Simulation summary

According to r²SCAN, a monoclinic W₂YLiO₈(100) slab in P2/c (terminated by a half layer of Li, with O beneath, from the bulk band edges) has an electron affinity of 3.52 eV.